{"formula": "Pb2CSi", "sg": "P-4m2", "xc": "PET-OMAD-S (machine-learned potential)", "E_f [eV per atom]": 1.1}
{"formula": "PdRuNi2Ge2Si2", "sg": "Pm", "case": "superlattice with a 1 + 1 repeat", "xc": "DFT-LDA", "remark": "doubtful: it includes the strain energy of another functional's geometry", "E_f [eV per atom]": -0.5}
{"formula": "indium monoselenide", "case": "2D sheet, bilayer, one layer rotated by 180°, Se directly above Se", "xc": "PBE+D3", "calculated band gap [eV]": 1.3}
{"formula": "Sc2GaN3", "sg": "I4/mmm", "xc": "PBE0", "calculated band gap [eV]": 2.2}
{"formula": "PbSi2Ge3", "sg": "Imm2", "xc": "SCAN", "remark": "doubtful: it includes the strain energy of another functional's geometry", "E_f [eV per atom]": 0.1}
{"formula": "InBiPBr", "case": "2D sheet, double layer, interlayer rotation 180°, Bi at the P top site", "xc": "PBE+D3", "remark": "doubtful", "work function [eV]": 5.0}
{"formula": "H2Cd2O2BrCl", "sg": "P3m1", "case": "superlattice with a 2 + 2 repeat", "xc": "DFT (PBE)", "remark": "doubtful: it includes the strain energy of another functional's geometry", "E_f [eV per atom]": -1.0}
{"formula": "TaNbS2F4", "sg": "P4/mmm", "case": "superlattice with a 1 + 1 repeat", "xc": "PET-MAD-S 1.6 (machine-learned potential)", "elastic stiffness coefficient c44 [GPa]": 25.49}
{"formula": "InS", "case": "sheet, two layers, turned 180°, S over S", "xc": "PBE+D3(BJ)", "electron affinity [eV]": 4.6}
{"formula": "TiZrN2", "sg": "C2/m", "xc": "PET-OMat-S (machine-learned potential)", "E_f [eV per atom]": -1.8}
{"formula": "Ba2Cd2BiAsF2", "sg": "P2_1/m", "case": "superlattice with a 2 + 2 repeat", "xc": "PET-MAD-S 1.6 (machine-learned potential)", "volume [A^3/atom]": 25}
{"formula": "Ta2CN", "sg": "P-6m2", "case": "superlattice with a 1 + 1 repeat", "xc": "MACE-MPA-0 (machine-learned potential)", "volume [A^3/atom]": 11}